DFT results

phonons at Γ and the response to a field (r2SCAN) gives cristobalite-type BAsO₄ a static dielectric constant used in AMSET of 5.4 and an effective energy of the polar optical phonons of 98 meV.

phonons at Γ and the response to a field (r2SCAN) gives CuMg₂GaTe₄ [I4̄2m, #121] a static dielectric constant used in AMSET of 9.6 and an effective energy of the polar optical phonons of 30 meV.

phonons at Γ and the response to a field (r2SCAN+rVV10) predicts that MgSb₂Te₄ [R3̄m, #166] has a static dielectric constant used in AMSET of 72.3 and an effective energy of the polar optical phonons of 19 meV.

phonons at Γ and the response to a field (r2SCAN+rVV10) predicts that thiogallate-type CdAl₂Se₄ has a static dielectric constant used in AMSET of 8.4 and an effective energy of the polar optical phonons of 29 meV.